Calculated properties

ωB97X-D3(BJ) run on the transition state of the gas-phase ligand exchange CoCp2 + Al(CH3)3 → Co(CH3)Cp + Al(CH3)2Cp, quartet path, step 1 of 2 finished: d(Co–C) for the bond broken by the reaction = 2.20 Å, Mayer bond order for the cobalt–carbon bond that undergoes cleavage in the reaction = 1.35, d(Al–C) for the bond broken by the reaction = 1.99 Å, Mayer bond order for the aluminum–carbon bond that undergoes cleavage in the reaction = 0.98, r_Co–C (bond formed during the reaction) = 2.89 Å, Mayer bond order for the cobalt–carbon bond established in the course of the reaction = 0.11